BaMn4O7 (space group P63/m) was studied in r2SCAN (remark: not the ground state), where its mean atomic volume equals 13 Å³ per atom.